Within DFT-PBEsol, Ba2Ag6In (P-3m1) (remark: doubtful) is found to have a second-order elastic constant C$_{33}$ of 77.35 GPa.

Within DFT-HSE06, the (100) surface of CuZn2Al (Pmmn) (4.3 Å film) is found to have a calculated E$_{gap}$ of 0.00 eV.

Within MS-PBEl, the (110) MgWRh$_2$ surface (No. 123) (10.1 Å film) is found to have a density of electronic states g(E) within roughly 0.2 eV on either side of the Fermi level of 0.610 states/eV per atom.

The Pb$_{Ti}$ defect in Ti$_6$O (No. 12) (1 in 24) was studied in DFT-r2SCAN, where its lattice parameter along the a axis equals 5.078 Å, its unit-cell edge length b equals 8.981 Å, its length of lattice vector c equals 4.762 Å, its avg. dopant–NN distance equals 2.598 Å and its ΔV/V (per-atom volumes) equals 1.804 %.

Within DFT (LDA), the As$_{S}$ defect (site 2 of 7) in Hf$_2$Nb$_2$S$_7$Te (No. 8) (1 in 14) (remark: doubtful: it includes the strain energy of another functional's geometry) is found to have an energy of substitution of 1.78 eV.

The (110) surface of Mo2RuCu (P4mm) (9.0 Å film) was studied in HISS, where its calculated E$_{gap}$ equals 0.00 eV.

Within DFT (LDA), the (10$\bar{1}$0) Mg$_5$Cu surface (No. 189) (4.6 Å film) is found to have an E$_{vac}$ − E$_F$ of 3.52 eV.

The Br$_{Te}$ defect (site 6 of 7) in ScGeSb$_3$Te$_7$ (No. 156) (1 in 28) was studied in DFT-r2SCAN (remark: doubtful: it includes the strain energy of another functional's geometry), where its energy of substitution equals -0.10 eV.

A neutral Co vacancy in Ca2CoWO6 (P21/c) (40-atom cell, from the pure elements) was studied in BEEF-vdW (remark: doubtful: it includes the strain energy of another functional's geometry), where its defect formation enthalpy ΔH$_f$ equals 2.07 eV.

Within DFT-r2SCAN, the (110) Sr$_2$MgAg surface (No. 123) (11.1 Å film) is found to have an E$_{surf}$ of 0.48 J m-2.

MgLi2SiSe2S2 (C2) was studied in optB88-vdW, where its formation energy equals -1.25 eV per atom.

Within DFT-HSE06, the (0001) Nb$_3$C$_2$ surface (No. 167) (12.5 Å film) is found to have a density of electronic states g(E) within roughly 0.2 eV on either side of the Fermi level of 0.329 states/eV per atom.

Within DFT-PBEsol, the (110) Ag$_2$SiAs$_2$ surface (No. 122) (14.4 Å film) is found to have an electron affinity (EA) of 4.18 eV.

Within DFT-r2SCAN, Hf substituting for Ca in CaScSe2 (P4/mmm) (1 in 8) is found to have a density of electronic states g(E) within roughly 0.4 eV on either side of the Fermi level of 0.403 states/eV per atom.

The S$_{N}$ defect in LaRh$_2$B$_2$N (No. 139) (1 in 5) was studied in r2SCAN+D3(BJ)-ATM, where its density of electronic states g(E) within roughly 0.4 eV on either side of the Fermi level equals 0.175 states/eV per atom.

the (10$\bar{1}$0) WCo$_4$Al surface (No. 164) (8.0 Å film) was studied in DFT-PBEsol, where its E$_{surf}$ equals 2.67 J m-2.

Within DFT-r2SCAN, the (001) Hf$_5$C$_4$N surface (No. 87) (9.2 Å film) is found to have an E$_{vac}$ − E$_F$ of 3.45 eV.

Within DFT-r2SCAN, the V$_{Al}^{0}$ defect (site 2 of 2) in Ba$_2$RuAlO$_6$ (No. 166) (40-atom cell) (remark: not the ground state) is found to have a total spin magnetic moment of the cell of 9 Bohr magnetons and a largest on-site spin moment of 1.646 Bohr magnetons.

Within r2SCAN+SOC, Hf$_2$Zn (No. 139) is found to have a density of electronic states g(E) within roughly 0.4 eV on either side of the Fermi level of 0.636 states/eV per atom.

The I$_{Te}$ defect in Sn$_4$Sb$_3$Te (No. 65) (1 in 4) was studied in SOGGA11 (remark: doubtful: it includes the strain energy of another functional's geometry), where its energy of substitution equals 0.98 eV.

Hf$_2$ZrTiN$_4$ (No. 166) was studied in rev-vdW-DF2 (remark: doubtful: it includes the strain energy of another functional's geometry), where its formation energy equals -2.02 eV per atom.

A slab cut parallel to the (100) plane of K$_2$CdGeSe$_4$ (about 8 Å thick (on the ordered crystal's own axes), with Te for the outermost Se) was studied in HISS+SOC, where its calculated lowest direct bandgap equals 2.419 eV.

NbPd$_8$ (No. 139) was studied in DFT-PBEsol, where its second-order elastic constant C$_{33}$ equals 271.0 GPa, its second-order elastic constant C$_{44}$ equals 108.2 GPa, its ν$_{VRH}$ equals 0.340, its longitudinal sound velocity v$_l$ (polycrystalline) equals 5.147 km s⁻¹, its transverse wave speed c$_T$ in a polycrystalline solid equals 2.534 km s⁻¹ and its Debye temperature from elastic constants equals 345.7 K.

MgCd$_2$ZnTe$_4$ (No. 8) was studied in DFT-r2SCAN, where its hole eff. mass (directional harmonic avg.) equals 0.335 m₀.

Within DFT-PBEsol, the (10$\bar{1}$0) WNi$_3$ surface (No. 194) (8.7 Å film) is found to have an E$_{surf}$ of 2.31 J m-2.

the (100) Ag$_2$SnTe$_3$ surface (No. 36) (13.5 Å film) was studied in HISS (remark: doubtful: it includes the strain energy of another functional's geometry), where its E$_{surf}$ equals 0.15 J m-2.

Cl substituting for P (site 1 of 5) in BeP2 (C2/c) (1 in 48) was studied in TASK (remark: doubtful: the moment doesn't fit the electron count, so bands are partly filled on this k-mesh), where its total spin magnetic moment of the cell equals 0.987 Bohr magnetons and its largest on-site spin moment equals 0.184 Bohr magnetons.

Ba$_4$O$_3$ (No. 215) was studied in evGW@r2SCAN, where its calculated E$_{gap}$ equals 0.46 eV.

Within PET-OMat-S (machine-learned potential), Hf4ZrC2N3 (I4mm) is found to have an incompressibility of 233 GPa.

the (010) In$_4$GaAsSb$_4$ surface (No. 44) (9.0 Å film) was studied in DFT (LDA), where its calculated E$_{gap}$ equals 0.45 eV.

Within DFT-PBEsol, the Hf$_{V}$ defect (12-fold site) in V$_5$Se$_4$ (No. 87) (1 in 15) is found to have a lattice parameter along the a axis of 9.298 Å, a length of lattice vector c of 3.258 Å, an avg. dopant–NN distance (12 neighbors) of 2.724 Å and a ΔV/V (per-atom volumes) of 2.064 %.

Within MACE-MPA-0 (machine-learned potential), a neutral C vacancy (next to 5 Hf and 1 Zr) in Hf3Zr2C2N3 (I4mm) (50-atom cell, from the pure elements) is found to have a defect formation enthalpy ΔH$_f$ of 2.15 eV.